Computed values

* 4H-SiC, defect pair of a Si vacancy defect and interstitial O, 4H polytype, charge +1, spin 1/2, on the hexagonal site of Si, about Cs symmetry: r2SCAN on HSE06 geometries (remark: a lower, rearranged state exists) total spin population on the C atoms 0.91 electrons, total spin population on the O atoms 0.04 electrons, total spin population on the Si atoms 0.05 electrons